Computed values

Within r²SCAN, orthorhombic TiNbCu4 [Amm2] ((001)-plane biaxial strain: +1%) is found to have a longest distance from Cu to its first shell of neighbours of 2.935 Å and a strain normal to the (001) plane of -1.058 %.